Sr3Al2O6 in I4/mmm, No. 139 | vdW-DF-cx | volume 13 Å³/atom
cubic SrCl2 | r2SCAN+D3(BJ) | lowest optical phonon at the zone centre (negative if imaginary) 145.7 cm⁻¹
WRuSiGe3 in Cm, No. 8 | r2SCAN meta-GGA | density of states within about 0.2 eV of the Fermi level 0.366 states/eV per atom | Drude plasma energy (mean over directions) 4.054 eV | resistivity times mean free path, ρλ (mean over directions) 16.22 10⁻¹⁶ Ω m²
Sn3S2Se4 in P3m1, -0.5% uniaxial strain along [0001] | SevenNet-l3i5+D3(BJ) (machine-learned potential) | energy relative to the unstrained cell 0.041 meV/atom | uniaxial stress, positive in tension -0.107 GPa
FrLiHgTe2 in I-4m2, No. 119 | HSE06 hybrid DFT | calculated band gap 1.4 eV
InAl4SbAs4 in R3m, No. 160 | r2SCAN meta-GGA | density 4.242 g/cm³ | mean distance to the nearest neighbour 2.494 Å | lattice constant a 4.144 Å | lattice constant c 50.87 Å | mean distance from the Sb site to its 4 nearest neighbours 2.614 Å
NiTeSe in P3m1, No. 156, fixed PdTeSe cell | DFT-LDA | calculated band gap 0.0 eV
c-BN, strained +3% in shear between [110] and [001] | r2SCAN meta-GGA | mean distance to the nearest neighbour 1.544 Å | shortest distance from N to its first shell of neighbours 1.544 Å | longest distance from N to its first shell of neighbours 1.587 Å
ZrNbAs in I4/mmm, +0.8% biaxial strain in the (001) plane | HSE06 hybrid DFT | calculated band gap 0.0 eV
Ti3Sn2S5Se5 in P3m1 | SOGGA | density of states within about 0.4 eV of the Fermi level 0.297 states/eV per atom
CuBiZrS4 in Imma, No. 74 | SevenNet-0 (machine-learned potential) | lowest optical phonon at the zone centre (negative if imaginary) 33.40 cm⁻¹
InGaAl3N5 in R3m | PET-OMAD-S (machine-learned potential) | volume 12 Å³/atom
Au2CaGeSe2Te2 in C2, No. 5 | HISS+SOC (remark: doubtful: the cells may differ in a second way, such as a distortion that only some of them made, so their differences needn't come from the stated change) | calculated smallest direct gap 2.248 eV
LiBeP in P4/nmm, No. 129, uniaxial [001] strain of +1.5% | PBEsol+D3(BJ) | mean electron mass 0.31 m_e
Bi3Sb2Te in P-3m1, No. 164 | r2SCAN meta-GGA | lattice constant a 4.489 Å | lattice constant c 11.21 Å | density 8.475 g/cm³ | mean distance to the nearest neighbour 3.163 Å
LaGa6Si in P4/mmm, No. 123 | r2SCAN+SOC | energy of formation -0.3 eV/atom